Calculated properties

free pair of neutral germanium and lanthanum atoms, lowest electronic state found, relative to the separated-atom limit by scalar-relativistic Hartree-Fock (remark: not checked against measurements) => interaction energy (2.2 Å apart) 1.034 eV, interaction energy (2.4 Å apart) -0.346 eV
free pair of neutral antimony and tellurium atoms, lowest electronic state found, relative to the separated-atom limit by scalar-relativistic Hartree-Fock (remark: not checked against measurements) => interaction energy (0.35 Å apart) 9658.4 eV, interaction energy (0.4 Å apart) 6771.5 eV, interaction energy (0.45 Å apart) 4921.3 eV, interaction energy (0.5 Å apart) 3653.1 eV, interaction energy (0.6 Å apart) 2077.0 eV, interaction energy (0.7 Å apart) 1225.7 eV
an isolated pair of neutral Ir and Tl atoms, lowest electronic state found, relative to the separate atoms by scalar-relativistic ωB97M-V (remark: not checked against measurements) => interaction energy (0.45 Å apart) 8147.9 eV, interaction energy (0.5 Å apart) 5648.7 eV, interaction energy (0.6 Å apart) 2934.0 eV, interaction energy (0.7 Å apart) 1642.0 eV, interaction energy (0.8 Å apart) 959.0 eV, interaction energy (0.9 Å apart) 579.4 eV
free pair of neutral selenium and lanthanum atoms, lowest electronic state found, relative to the separated-atom limit by scalar-relativistic PBE0 (remark: not checked against measurements) => interaction energy (0.7 Å apart) 913.4 eV, interaction energy (0.8 Å apart) 549.4 eV, interaction energy (0.9 Å apart) 344.7 eV, interaction energy (1 Å apart) 226.2 eV, interaction energy (1.1 Å apart) 152.4 eV, interaction energy (1.2 Å apart) 103.2 eV
free pair of neutral cobalt and zirconium atoms, lowest electronic state found, relative to the separated-atom limit by scalar-relativistic LDA (remark: not checked against measurements) => interaction energy (0.6 Å apart) 962.0 eV, interaction energy (0.7 Å apart) 524.1 eV, interaction energy (0.8 Å apart) 287.0 eV, interaction energy (0.9 Å apart) 161.8 eV, interaction energy (1 Å apart) 92.66 eV, interaction energy (1.1 Å apart) 52.37 eV
free pair of neutral aluminum and barium atoms, lowest electronic state found, relative to the separated-atom limit by scalar-relativistic LDA (remark: not checked against measurements) => interaction energy (0.6 Å apart) 781.9 eV, interaction energy (0.7 Å apart) 474.7 eV, interaction energy (0.8 Å apart) 297.0 eV, interaction energy (0.9 Å apart) 195.9 eV, interaction energy (1 Å apart) 135.9 eV, interaction energy (1.1 Å apart) 97.47 eV
an isolated pair of neutral Se and Hg atoms, lowest electronic state found, relative to the separate atoms by scalar-relativistic MP2 (remark: not checked against measurements) => interaction energy (1.8 Å apart) 4.860 eV, interaction energy (2 Å apart) 1.192 eV, interaction energy (2.2 Å apart) -0.025 eV, interaction energy (2.4 Å apart) -0.188 eV
free pair of neutral magnesium and barium atoms, lowest electronic state found, relative to the separated-atom limit by scalar-relativistic ωB97M-V (remark: not checked against measurements) => interaction energy (0.2 Å apart) 11532.7 eV, interaction energy (0.25 Å apart) 7123.4 eV, interaction energy (0.3 Å apart) 4743.9 eV, interaction energy (0.35 Å apart) 3275.6 eV, interaction energy (0.4 Å apart) 2306.1 eV, interaction energy (0.45 Å apart) 1670.0 eV
free pair of neutral carbon and cesium atoms, lowest electronic state found, relative to the separated-atom limit by scalar-relativistic CCSD(T) (remark: not checked against measurements) => interaction energy (0.15 Å apart) 10724.9 eV, interaction energy (0.2 Å apart) 6196.2 eV, interaction energy (0.25 Å apart) 3836.2 eV, interaction energy (0.3 Å apart) 2530.0 eV, interaction energy (0.35 Å apart) 1765.6 eV, interaction energy (0.4 Å apart) 1282.1 eV
free pair of neutral silicon and germanium atoms, lowest electronic state found, relative to the separated-atom limit by scalar-relativistic MP2 (remark: not checked against measurements) => interaction energy (0.5 Å apart) 889.1 eV, interaction energy (0.6 Å apart) 509.9 eV, interaction energy (0.7 Å apart) 289.2 eV, interaction energy (0.8 Å apart) 169.6 eV, interaction energy (0.9 Å apart) 104.2 eV, interaction energy (1 Å apart) 66.55 eV
free pair of neutral hydrogen and aluminum atoms, lowest electronic state found, relative to the separated-atom limit by scalar-relativistic PBE0 (remark: not checked against measurements) => interaction energy (0.05 Å apart) 2741.3 eV, interaction energy (0.07 Å apart) 1769.0 eV, interaction energy (0.1 Å apart) 1072.4 eV, interaction energy (0.125 Å apart) 762.1 eV, interaction energy (0.15 Å apart) 564.1 eV, interaction energy (0.2 Å apart) 335.5 eV
free pair of neutral platinum and bismuth atoms, lowest electronic state found, relative to the separated-atom limit by scalar-relativistic r2SCAN (remark: not checked against measurements; lacks spin-orbit coupling, which matters here) => interaction energy (1.2 Å apart) 165.0 eV, interaction energy (1.3 Å apart) 106.8 eV, interaction energy (1.4 Å apart) 68.43 eV, interaction energy (1.5 Å apart) 43.23 eV, interaction energy (1.6 Å apart) 26.22 eV, interaction energy (1.8 Å apart) 7.872 eV
an isolated pair of neutral Li and Bi atoms, lowest electronic state found, relative to the separate atoms by scalar-relativistic LDA (remark: not checked against measurements) => interaction energy (0.4 Å apart) 810.0 eV, interaction energy (0.45 Å apart) 588.6 eV, interaction energy (0.5 Å apart) 438.9 eV, interaction energy (0.6 Å apart) 259.3 eV
free pair of neutral tantalum and rhenium atoms, lowest electronic state found, relative to the separated-atom limit by scalar-relativistic Hartree-Fock (remark: not checked against measurements) => interaction energy (0.45 Å apart) 7245.2 eV, interaction energy (0.5 Å apart) 5086.7 eV, interaction energy (0.6 Å apart) 2571.2 eV, interaction energy (0.7 Å apart) 1383.2 eV, interaction energy (0.8 Å apart) 780.6 eV, interaction energy (0.9 Å apart) 452.5 eV
free pair of neutral zinc and rhenium atoms, lowest electronic state found, relative to the separated-atom limit by scalar-relativistic ωB97M-V (remark: not checked against measurements) => interaction energy (0.35 Å apart) 7874.4 eV, interaction energy (0.4 Å apart) 5320.2 eV, interaction energy (0.45 Å apart) 3727.1 eV, interaction energy (0.5 Å apart) 2678.6 eV, interaction energy (0.6 Å apart) 1423.0 eV, interaction energy (0.7 Å apart) 772.9 eV
an isolated pair of neutral Fe and Ru atoms, lowest electronic state found, relative to the separate atoms by scalar-relativistic MP2 (remark: not checked against measurements; far from CCSD(T), as second order isn't enough) => interaction energy (1.3 Å apart) 13.38 eV, interaction energy (1.4 Å apart) 3.681 eV, interaction energy (1.5 Å apart) -1.431 eV
free pair of neutral hafnium and tantalum atoms, lowest electronic state found, relative to the separated-atom limit by scalar-relativistic ωB97M-V (remark: not checked against measurements; lacks spin-orbit coupling, which matters here) => interaction energy (1.8 Å apart) 2.685 eV, interaction energy (2 Å apart) -0.593 eV, interaction energy (2.2 Å apart) -1.698 eV
free pair of neutral niobium and tantalum atoms, lowest electronic state found, relative to the separated-atom limit by scalar-relativistic r2SCAN (remark: not checked against measurements; lacks spin-orbit coupling, which matters here) => interaction energy (1.1 Å apart) 126.7 eV, interaction energy (1.2 Å apart) 75.72 eV, interaction energy (1.3 Å apart) 44.27 eV, interaction energy (1.4 Å apart) 24.75 eV, interaction energy (1.5 Å apart) 12.76 eV, interaction energy (1.6 Å apart) 5.489 eV
an isolated pair of neutral Ne and Ti atoms, lowest electronic state found, relative to the separate atoms by scalar-relativistic Hartree-Fock (remark: not checked against measurements) => interaction energy (0.4 Å apart) 989.3 eV, interaction energy (0.45 Å apart) 718.1 eV, interaction energy (0.5 Å apart) 519.4 eV, interaction energy (0.6 Å apart) 284.0 eV, interaction energy (0.7 Å apart) 167.2 eV, interaction energy (0.8 Å apart) 106.0 eV
free pair of neutral strontium and barium atoms, lowest electronic state found, relative to the separated-atom limit by scalar-relativistic PBE0 (remark: not checked against measurements) => interaction energy (3.75 Å apart) 0.196 eV
an isolated pair of neutral Ne and Tc atoms, lowest electronic state found, relative to the separate atoms by scalar-relativistic CCSD(T) (remark: not checked against measurements) => interaction energy (1.3 Å apart) 20.03 eV, interaction energy (1.4 Å apart) 13.24 eV, interaction energy (1.5 Å apart) 8.974 eV, interaction energy (1.6 Å apart) 6.344 eV, interaction energy (1.8 Å apart) 2.912 eV, interaction energy (2 Å apart) 1.468 eV
an isolated pair of neutral S and Rh atoms, lowest electronic state found, relative to the separate atoms by scalar-relativistic LDA (remark: not checked against measurements) => interaction energy (0.25 Å apart) 7755.6 eV, interaction energy (0.3 Å apart) 5125.6 eV, interaction energy (0.35 Å apart) 3564.5 eV, interaction energy (0.4 Å apart) 2495.9 eV, interaction energy (0.45 Å apart) 1781.0 eV, interaction energy (0.5 Å apart) 1304.9 eV
an isolated pair of neutral Be and Ne atoms, lowest electronic state found, relative to the separate atoms by scalar-relativistic r2SCAN (remark: not checked against measurements) => interaction energy (1.2 Å apart) 3.771 eV, interaction energy (1.3 Å apart) 2.654 eV, interaction energy (1.4 Å apart) 1.990 eV, interaction energy (1.5 Å apart) 1.571 eV, interaction energy (1.6 Å apart) 1.282 eV, interaction energy (1.8 Å apart) 0.884 eV
free pair of neutral antimony and thallium atoms, lowest electronic state found, relative to the separated-atom limit by scalar-relativistic r2SCAN (remark: not checked against measurements; lacks spin-orbit coupling, which matters here) => interaction energy (2 Å apart) 3.717 eV, interaction energy (2.2 Å apart) 0.769 eV, interaction energy (2.4 Å apart) -0.732 eV, interaction energy (2.6 Å apart) -1.299 eV
an isolated pair of neutral Zn and Ba atoms, lowest electronic state found, relative to the separate atoms by scalar-relativistic Hartree-Fock (remark: not checked against measurements) => interaction energy (0.3 Å apart) 9917.3 eV, interaction energy (0.35 Å apart) 6696.2 eV, interaction energy (0.4 Å apart) 4688.9 eV, interaction energy (0.45 Å apart) 3289.9 eV, interaction energy (0.5 Å apart) 2364.9 eV, interaction energy (0.6 Å apart) 1321.5 eV
free pair of neutral beryllium and phosphorus atoms, lowest electronic state found, relative to the separated-atom limit by scalar-relativistic PBE0 (remark: not checked against measurements) => interaction energy (0.3 Å apart) 698.1 eV, interaction energy (0.35 Å apart) 497.7 eV, interaction energy (0.4 Å apart) 359.6 eV, interaction energy (0.45 Å apart) 263.4 eV, interaction energy (0.5 Å apart) 196.0 eV, interaction energy (0.6 Å apart) 114.0 eV
an isolated pair of neutral Ni and Br atoms, lowest electronic state found, relative to the separate atoms by scalar-relativistic Hartree-Fock (remark: not checked against measurements) => interaction energy (2 Å apart) -0.981 eV
free pair of neutral iodine and mercury atoms, lowest electronic state found, relative to the separated-atom limit by scalar-relativistic LDA (remark: not checked against measurements) => interaction energy (1.5 Å apart) 40.31 eV, interaction energy (1.6 Å apart) 26.20 eV, interaction energy (1.8 Å apart) 10.52 eV, interaction energy (2 Å apart) 3.505 eV, interaction energy (2.2 Å apart) 0.462 eV, interaction energy (2.4 Å apart) -0.737 eV
an isolated pair of neutral Be and Ca atoms, lowest electronic state found, relative to the separate atoms by scalar-relativistic CCSD(T) (remark: not checked against measurements) => interaction energy (2.2 Å apart) 1.672 eV, interaction energy (2.4 Å apart) 1.011 eV
free pair of neutral gallium and indium atoms, lowest electronic state found, relative to the separated-atom limit by scalar-relativistic r2SCAN (remark: not checked against measurements) => interaction energy (0.7 Å apart) 707.2 eV, interaction energy (0.8 Å apart) 436.5 eV, interaction energy (0.9 Å apart) 275.9 eV, interaction energy (1 Å apart) 172.1 eV, interaction energy (1.1 Å apart) 107.1 eV, interaction energy (1.2 Å apart) 67.25 eV
an isolated pair of neutral Bi atoms, lowest electronic state found, relative to the separate atoms by scalar-relativistic PBE0 (remark: not checked against measurements) => interaction energy (0.45 Å apart) 8760.3 eV, interaction energy (0.5 Å apart) 6181.1 eV, interaction energy (0.6 Å apart) 3349.7 eV, interaction energy (0.7 Å apart) 1949.0 eV, interaction energy (0.8 Å apart) 1181.2 eV, interaction energy (0.9 Å apart) 737.3 eV
free pair of neutral boron and manganese atoms, lowest electronic state found, relative to the separated-atom limit by scalar-relativistic CCSD(T) (remark: not checked against measurements) => interaction energy (1.6 Å apart) 0.042 eV